Computed values

1. Ca3Al2P4 (space group #15): hybrid DFT (HSE06) theoretical Eg^dir 1.93 eV
2. AlSBr (space group #24): r2SCAN+rVV10 theoretical bandgap energy 3.62 eV
3. ThCO (space group #12): hybrid DFT (HSE06) theoretical bandgap energy 0.00 eV
4. Sc2NiGa8 (space group P4/mmm): DFT (r2SCAN) theoretical bandgap energy 0.00 eV
5. Ag(100)|NiO|NiO at −0.6% strain: VASP (PBE+U) work function Φ 3.53 eV, E_order 45.2 meV, interface separation work (W_sep) 0.429 J/m^2
6. TiVN2 (space group #166), NM calculation: DFT (r2SCAN) heat of formation -1.56 eV/atom
7. Li4Lu5Po8Te2 (space group #164): r2SCAN+rVV10 atomic volume 29.9 A^3/atom
8. HfRh3B (space group #221): r2SCAN+rVV10 heat of formation -0.81 eV/atom
9. NaZnAsO4 (space group P63): HSE06+D3 heat of formation -1.63 eV/atom
10. GdThCN (space group P4/mmm): DFT (r2SCAN) D_calc 9.99 g/cm³, energy relative to competing phases 36 meV per atom, cohesive energy (E_coh) 6.65 eV/atom, D(EF) 0.24 per eV per atom
11. BaLa2MgO5 (space group #140), compare: mixture: DFT-PBE volume per atom (PBE) 15.72 A^3/atom, ΔEf (PBE) -3.012 eV/atom
12. h-BN strained by (−1, −1)% with C substituting for B at (-1,0) and (1,1) and for N at (-1,-1) and (0,0): ΔSCF with r2SCAN (spin-purified singlet) photon energy of the ZPL 3.312 eV
13. 10^18.75 cm⁻³ Tl-doped SnS from growth at 300 °C and anion share 1: VASP (PBEsol) log₁₀ of the hole density in cm⁻³ 19.05, chemical-potential supersaturation -0.389 eV
14. sulvanite-type Cu3TaS4 (space group P-43m), gap: HSE06: the Bethe-Salpeter equation (on r2SCAN's bands) BSE binding energy of the lowest singlet exciton 0.488 eV, first bright exciton energy above S1 173 meV, energy of the first non-dark singlet exciton relative to the lowest singlet 51 meV, singlet–triplet exchange splitting of the lowest exciton 199.5 meV
15. Rb2Cu9S6 (space group #5): a learned potential, which relaxed it where DFT didn't MLIP-relaxed volume 17.25 A^3/atom, energy of formation from structural optimisation using only a machine-learning force field -0.485 eV/atom, MLIP E_hull (MLIP-relaxed structure) 26 meV per atom
16. Na2PbHg3Cl12 (space group #12): HSE06+D3 net magnetic moment μ 0.00 μB per atom
17. RbPbBiF6 (space group #107): DFT (r2SCAN) D_calc 6.43 g/cm³, cohesive energy (E_coh) 3.90 eV/atom
18. CsSn2I5 (space group #140): r2SCAN+rVV10 atomic volume 40.5 A^3/atom
19. CsAlS2 (space group #15): hybrid DFT (HSE06) theoretical Eg^dir 4.68 eV
20. Bi2MnO6 (space group P42/mnm): r2SCAN+U net magnetic moment μ 0.00 μB per atom
21. LiAcTe2 (space group #225), (111) slab: r2SCAN+rVV10 ionization potential 4.92 eV
22. purple plague (AuAl2), (111) slab: DFT-PBE surface energy per unit area 1.03 J/m^2
23. ThAl4 (space group #74): BEEF-vdW atomic volume 20.4 A^3/atom
24. KNaHg2F6 (space group #26): DFT (r2SCAN) heat of formation -2.13 eV/atom